First-principles data

At the HSE06 level, the W interstitial in m-HfO2 shows a nearest-neighbor W-O distance (charge state -1) of 2.11 angstrom and a nearest-neighbor W-O distance (charge state -2) of 2.12 angstrom.
At the HSE06 level, the W interstitial in cubic Sc2O3 in Ia-3 shows a nearest-neighbor W-O distance (charge state +6) of 1.88 angstrom, a nearest-neighbor W-O distance (charge state +5) of 1.93 angstrom, a nearest-neighbor W-O distance (charge state +4) of 1.97 angstrom, a nearest-neighbor W-O distance (charge state +3) of 2.07 angstrom, a nearest-neighbor W-O distance (charge state +2) of 2.10 angstrom and a nearest-neighbor W-O distance (charge state +1) of 2.15 angstrom.
According to DD-RSH-CAM, a W substitutional on La in cubic La2O3 (Wyckoff position 24d, coordinated by 6 O at an average distance of 2.45 Å) has a nearest-neighbor W-O distance (charge state 0) of 1.88 angstrom, an off-centre displacement of the W atom at charge 0 of 0.84 angstrom, a nearest-neighbor W-O distance (charge state -1) of 1.95 angstrom, an off-centre displacement of the W atom at charge -1 of 0.92 angstrom, a nearest-neighbor W-O distance (charge state -2) of 1.96 angstrom and an off-centre displacement of the W atom at charge -2 of 0.93 angstrom.